Calculated properties

BaCaScTaO6 (#216) by DFT-PBEsol (remark: doubtful: the cell and its end members may not have kept one structure) -> Ba2ScTaO6–Ca2ScTaO6 mixing energy (Fm-3m endmembers as reference) 9.228 meV/atom